Computed values

diffusion of Ru within the plane of the Σ3 (111)/[11̄0] symmetric tilt GB of FCC Rh by RPBE (remark: the same calculation in r2SCAN missed its lab check) → migration barrier of the pair of substitutional Ru and a vacancy on Rh sites (along [1-10]) 1.81 eV, migration barrier of the pair of substitutional Ru and a vacancy on Rh sites (along [11-2]) 1.81 eV